Simulation summary

With DFT-LDA, we obtain for Hf substituting for Ta (Hf(Ta)) in rhombohedral Ta₂NbN₃ (space group R32, no. 155) (substituted fraction x = 1/8) a substitution energy E_sub of -0.36 eV.
With PET-MAD-S 1.6 (machine-learned potential), we obtain for Ta substituting for Zr (Ta(Zr)) in orthorhombic HfZrN (space group Pmn2₁, no. 31) (substituted fraction x = 1/8) a substitution energy E_sub of 0.58 eV.
With PET-OMat-S (machine-learned potential), we obtain for Zn substituting for Al (Zn(Al)) in hexagonal LuAl₃ (space group P6₃/mmc, no. 194) (substituted fraction x = 1/18) a substitution energy E_sub of 0.08 eV.
Calculations on Zr substituting for Ta in Ta (space group Im-3m) (1 in 32) with GGA-PBE (remark: doubtful: it includes the strain energy of another functional's geometry) yield a substitution energy E_sub of 0.59 eV.